HSE06 on r2SCAN geometries predicts that a Zn atom (bonded to 5 O; 1.97 Å from the defect) at an O vacancy holding one H (charge +1; as H on metal; the missing O was bonded to 1 In and 3 Zn; nearest metals In at 1.9 Å, Zn at 2.0 Å, Zn at 2.0 Å, Zn at 2.3 Å and Zn at 3.4 Å) in amorphous In-Zn oxide (In:Zn = 1:3) (remark: such values missed their lab check; a learned potential made the glass; includes a lasting rearrangement of the glass) has a C_Q (e²qQ/h) of ⁶⁷Zn of 16.2 MHz.
scalar-relativistic r2SCAN gives the Mg–Bi pair (neutral atoms, isolated) (energetically lowest electronic state obtained) an energy gap between the two lowest electronic configurations found at 0.4 Å of 0.83 eV, an energy gap between the two lowest electronic configurations found at 0.45 Å of 0.54 eV, an energy gap between the two lowest electronic configurations found at 0.5 Å of 0.49 eV, an energy gap between the two lowest electronic configurations found at 1 Å of 0.95 eV, an energy gap between the two lowest electronic configurations found at 1.1 Å of 0.59 eV and an energy gap between the two lowest electronic configurations found at 1.2 Å of 0.37 eV.
LAK on r2SCAN geometries gives an O atom (bonded to 2 In and 2 Ga; 2.73 Å from the defect) at interstitial H (charge -1; as H on metal; nearest metals Ga at 1.5 Å, Ga at 2.7 Å, In at 2.8 Å, Ga at 3.0 Å and Ga at 3.0 Å) in amorphous indium gallium zinc oxide with an atomic ratio of In:Ga:Zn = 1:2:1 (remark: such values missed their lab check; a learned potential made the glass; usually not the lowest form at this charge; includes a lasting rearrangement of the glass) a NQCC C_Q for ¹⁷O of 2.00 MHz.
HSE06 ΔSCF on r2SCAN geometries gives an O atom (of a hydroxyl; neighbours In at 2.25 Å (which has 6 O), In at 2.25 Å (6 O), In at 2.45 Å (5 O); H at 0.987 Å; 0.99 Å from the defect) at an O vacancy holding two H (charge +2; as one H on metal and a hydroxyl; the missing O was bonded to 3 In; nearest metals In at 2.1 Å, In at 2.1 Å, In at 2.3 Å, In at 3.4 Å and In at 3.6 Å) in amorphous In-Zn mixed oxide with a molar In-to-Zn ratio of 5:1 (remark: a learned potential made the glass; includes a lasting rearrangement of the glass; without the cell's charged background, about 0.2 eV higher per unit of positive charge) an E_B(O 1s) − ⟨E_B(O 1s, defect-free film)⟩ of 1.22 eV.
PBEsol + Boltzmann transport with a constant mean free path predicts that eta2-CuAl (r2SCAN-relaxed structure, b < c < a) (remark: the same calculation in r2SCAN missed its lab check) has a 295 K ordinary Hall coeff. (low field, avg. over directions, − for electrons, + for holes) of 1.26 ×10⁻¹⁰ m³/C.
r2SCAN+rVV10 predicts that the reaction N-H* + SiMe3Cl → N-SiMe2Cl* + CH4 (first ligand exchange) on NH2/NH-terminated β-Si3N4(0001) (6.0 NH2 nm⁻², 6.0 NH nm⁻²) (lateral cell area of 1.50 nm²) (remark: this method missed its lab check on barriers; a higher saddle may lie on the way) has an E_a from the adsorbed state of 2.22 eV, a ΔE‡ measured from the infinitely separated reactants of 1.78 eV, a reverse reaction barrier relative to the adsorbed product state of 3.01 eV and an overall energy barrier including desorption (largest rise from any state to a later one) of 2.22 eV.
r2SCAN+rVV10 on rescaled rev-vdW-DF2 geometries predicts that Br substituting for one Ir atom 2.2 Å beneath the stepped Ir(211) surface (remark: the same calculation in rev-vdW-DF2 missed its lab check on pure metals) has a ΔE for host + HBr(g) → host with Br replacing one Ir + ½ H2(g) + Ir(s) of 4.57 eV and a segregation energy E_seg with respect to the same type of site at a depth of 4.6 Å (negative if this site is favoured) of -0.70 eV.
LAK with a full core hole on r2SCAN geometries gives an O atom (of a hydroxyl; neighbours Zn at 2.03 Å (which has 4 O), In at 2.36 Å (6 O), In at 2.39 Å (6 O); H at 0.969 Å; 0.97 Å from the defect) at interstitial H (charge +1; as a hydroxyl; nearest metals Zn at 2.4 Å, In at 2.7 Å, Ga at 2.8 Å, In at 2.8 Å and Zn at 3.0 Å) in amorphous indium gallium zinc oxide with an atomic ratio of In:Ga:Zn = 5:1:3 (broadened by 1 eV, energy scale aligned to the experimental peak of ZnO) (remark: not checked against measurements; a learned potential made the glass) an O K-edge absorption intensity at the top of peak 1 of 2 (as a cross section) of 1.30 Mb and a σ_peak (O K-edge, 2nd of 2 peaks) of 0.79 Mb.
DFT-PBEsol gives Y-doped wurtzite Al0.83Sc0.17N with Y on 16.7% of cation sites (fully relaxed Al32Sc8Y8N48 supercell, one special quasi-random structure) a longitudinal bulk acoustic wave velocity along the c axis, open circuit of 8.13 km/s.
rev-vdW-DF2 gives loss of one H atom from adsorbed CH2CC to the surface, forming CHCC* and H*, on Si-terminated NiSi2(111) a C–H distance in the transition state, breaking bond of 1.78 Å, a TS imaginary mode frequency with a frozen slab (absolute value) of 944 1/cm, a net Bader charge on the adsorbate in the activated complex of -1.83 e and a ZPVE correction to the forward barrier height of -0.19 eV.
ωB97M-V//ωB97X-D3(BJ) gives the gas-phase ion-pair formation e⁻ + RhH(CO)3 → RhH(CO)2⁻ + CO⁺ + e⁻ (remark: not checked against measurements) a thermodynamic threshold (T = 0 K) of 14.53 eV.
r2SCAN+rVV10//rev-vdW-DF2 predicts that the reaction Ru(Me-amd)2* + H* → Ru(Me-amd)* + HMe-amd* on Ru(0001) (HMe-amd: N,N'-dimethylacetamidine, Me-amd: N,N'-dimethylacetamidinate) (remark: this method puts whole depositions too far uphill) has a reaction energy with each species adsorbed separately of 0.44 eV.
r2SCAN+rVV10 predicts that HBr-treated ZnO(10-10) (wurtzite, bare before treatment, 6.0 molecules adsorbed per nm²) (A = 1.34 nm² per surface cell) (remark: a rebuilt layer, which a real surface needn't reach) has a back bonds broken per computational cell of 3.
B2GP-PLYP-D3(BJ)//ωB97X-D3(BJ) gives the gas-phase dissociative ionization e⁻ + InMe3(C2H4) → InMe3⁺ + C2H4 + 2 e⁻ (remark: not checked against measurements) a thermodynamic threshold (T = 0 K) of 8.24 eV.
DFT-r2SCAN gives tetragonal (P42/nmc) HfO2 with Al on 12.5% of the cation sites and compensating vacancies on 3.12% of the O sites (clamped to the polar phase's (001) plane at 0% biaxial strain, in its own lowest orientation, one quasi-random Hf28Al4O62 cell) (remark: not checked against measurements; the tetragonal cell is distorted, and is tetragonal only on average) a mean optical dielectric constant of 4.44.
harmonic transition-state theory on optB88-vdW//rev-vdW-DF2 predicts that the reaction CH2CCHCCH2* → CH2CCHCCH* + H* on Al-terminated RuAl(100) (remark: the same calculation in rev-vdW-DF2 missed its lab check on barriers) has a base-10 logarithm of the forward reaction rate constant in s⁻¹ at 200 °C of 1.4, a base-10 logarithm of the forward reaction rate constant in s⁻¹ at 300 °C of 3.3, a base-10 logarithm of the forward reaction rate constant in s⁻¹ at 400 °C of 4.6 and a log10 of the reverse rate coefficient in s⁻¹ per surface site at 300 °C, for unit coverages of the reacting species of 6.5.
PBEsol ΔSCF on r2SCAN+rVV10 geometries gives a Cl atom (bonded to 2 Zr of the surface) of reacted SiH2Cl2 (split into ClH2Si (on O and Zr) and Cl (on Zr)) on bare m-ZrO2(-111) surface (surface concentration Γ = 0.75 nm⁻²) (remark: not checked against measurements; other products may be lower) a Cl 2p3/2 binding energy shift relative to Cl bonded to Si in gas-phase SiH2Cl2 of -3.08 eV.
transition-state theory on rev-vdW-DF2 with r2SCAN+rVV10's prefactor predicts that an In monomer on bare InAs(110) (remark: the same calculation in r2SCAN+rVV10 missed its lab check on barriers; only a scale, as the barrier is under 3 kT) has a single-path hopping rate in the most favourable direction at 400 °C of 7.3e+10 s⁻¹.
PBE0-D3(BJ)//ωB97X-D3(BJ) gives the gas-phase dissociative ionization e⁻ + S(OH)(OiPr) → S(OiPr) + OH⁺ + 2 e⁻ (remark: not checked against measurements) a thermodynamic threshold (T = 0 K) of 15.96 eV.
LAK on r2SCAN geometries gives an H atom (of a hydroxyl; nearest O at 0.995 and 1.73 Å; its O has Ga at 1.87 Å (which has 5 O), In at 2.09 Å (6 O)) at an O vacancy holding two H (charge +2; as one H on metal and a hydroxyl; the missing O was bonded to 2 In, 1 Ga and 1 Zn; nearest metals In at 2.0 Å, Zn at 2.1 Å, Ga at 2.3 Å, In at 2.8 Å and Zn at 3.2 Å) in InGaZnO4 with an amorphous structure (remark: such values missed their lab check, which had only other elements; a learned potential made the glass) a NQCC C_Q for ²H of 0.201 MHz and an EFG asymmetry parameter η of 0.12.
ωB97M-V//r2SCAN+rVV10 gives the reaction Zr* + 4 F* + 3 Ga(NMe2)3(g) → Zr vacancy + ZrF(NMe2)3(g) + 3 GaF(NMe2)2(g) at a top Zr atom (originally bonded to already come out onto the surface, 6.4 Å from its site, and has 6 F) on F-terminated m-ZrO2(-111) (18.0 F nm⁻²) (reconstructed surface, 1.33 nm² cell) (remark: r2SCAN+rVV10 missed its lab check on which materials etch; the surface has many rebuilt forms, and lower ones may exist; the surface is metastable, as it has a lower form) an overall ΔE per removed atom of 4.02 eV.
B2GP-PLYP-D3(BJ)//ωB97X-D3(BJ) gives gaseous TaCl(OMe) (name: chloro(methoxo)tantalum) (remark: not checked against measurements; a ground state's spin is unsure) a vertical ionization energy of 7.31 eV, an adiabatic ionization potential of 7.12 eV, an electron affinity (vertical) of 0.78 eV, an AEA of 0.85 eV and a VDE (anion) of 1.13 eV.
one-shot HSE06 on r2SCAN+rVV10 orbitals and geometries gives a freestanding HfO2 membrane with (101) faces and 6 cation layers, derived from the tetragonal P42/nmc polymorph (indexed on a 3.6 × 3.6 × 5.2 Å cell, bare, doped with 1 Si for Hf per 45 Å² cell, dopants in the second cation layer) (remark: the same calculation in r2SCAN+rVV10 missed its lab check) an E_seg (vs. middle of the slab, negative = favorable) of -0.247 eV per Si.
DFT-r2SCAN gives an O atom (bonded to 2 In, 1 Ga and 1 Zn; 3.84 Å from the defect) at an O vacancy holding two H (charge 0; as two H on metals; the missing O was bonded to 3 In and 1 Ga; nearest metals In at 2.2 Å, In at 2.2 Å, In at 2.2 Å, Ga at 2.3 Å and In at 3.1 Å) in amorphous indium gallium zinc oxide with an atomic ratio of In:Ga:Zn = 4:1:1 (remark: not checked against measurements; a learned potential made the glass; with the core hole its sign may differ) an O 1s BE shift (initial state only) vs. mean O BE of the defect-free film of 0.17 eV and an O 1s binding energy shift in the initial-state approximation, relative to the same atom without the defect of 0.05 eV.
HISS gives HfO2/Si(001) interface with a nearby oxygen vacancy (6.5 Å into the amorphous HfO2 from interface 1, the upper (001) face of Si against HfO2, at a site bonded to 3 Hf, Fermi level at the VBM of Si, against O2 molecules) (remark: one site in one model; a lower structure may be missing; not checked against measurements) a ΔH_f (q = +2) of 3.64 eV.
r2SCAN+rVV10 predicts that MeOH adsorbed on Si(111), with one CH3 on each top Si atom (coverage 0.87 × 10¹⁴ cm⁻², molecular state) (remark: not checked against measurements) has an adsorbate binding energy E_b (more negative = stronger binding) of -0.20 eV.
ωB97M-V//ωB97X-D3(BJ) predicts that the gas-phase dissociative electron attachment e⁻ + TiCl3(OtBu) → TiCl2(OtBu) + Cl⁻ (remark: not checked against measurements) has a thermodynamic threshold (T = 0 K) of 0.25 eV.
rev-vdW-DF2 predicts that the reaction cyclo[CCHCHCHCH]* → cyclo[CCCHCHCH]* + H* on Mo(110) has a C–H distance in the transition state, breaking bond of 1.61 Å, a TS imaginary mode frequency with a frozen slab (absolute value) of 1031 1/cm, a net Bader charge on the adsorbate in the activated complex of -1.29 e and a ZPVE correction to the forward barrier height of -0.15 eV.
r2SCAN-D4//ωB97X-D3(BJ) gives the gas-phase dissociation SMe → H2CS + H (parent molecule: methanethiyl radical) (remark: not checked against measurements) a dissociation energy at 0 K of 2.34 eV.
harmonic transition-state theory on optB88-vdW//rev-vdW-DF2 predicts that Ir(CH2CCH2)(CO)3* → Ir(CO)3* + CH2CCH2* on Si-terminated IrSi(011) (b < a < c) (remark: the same calculation in rev-vdW-DF2 missed its lab check on barriers) has a base-10 logarithm of the forward reaction rate constant in s⁻¹ at 200 °C of 6.6, a base-10 logarithm of the forward reaction rate constant in s⁻¹ at 300 °C of 7.7, a base-10 logarithm of the forward reaction rate constant in s⁻¹ at 400 °C of 8.5 and a log10 of the reverse rate coefficient in s⁻¹ per surface site at 300 °C, for unit coverages of the reacting species of 7.4.
r2SCAN+rVV10 predicts that MoCl5 adsorbed on a full inhibitor layer of trimethoxy(propyl)silane (bound by Si(nPr)(OMe)3 + H* → SiC5H13O2* + CH4O; 2.8 per nm²), less one molecule per cell, on a-SiO2 (4.1 OH/nm²) (slab cell with a surface area of 1.45 nm²) (remark: one patch of a glass that a learned potential made; the slab has a lower form) has a shortest distance from the molecule's Mo to the surface's O of 2.37 Å, a height of the precursor Mo atom above the topmost heavy atom of the undisturbed layer of -2.2 Å and a net QTAIM (Bader) charge of the adsorbed species of -0.08 e.
PBEsol + Boltzmann transport with a constant mean free path predicts that NbPt3 in P21/m (structure optimized with r2SCAN, axes chosen so that c > b > a) (remark: the same calculation in r2SCAN missed its lab check; the mean Hall coefficient's sign depends on the scattering that is assumed; so anisotropic that a polycrystal's value can lie far from the mean) has a 295 K ordinary Hall coeff. (low field, avg. over directions, − for electrons, + for holes) of -4.40 ×10⁻¹⁰ m³/C.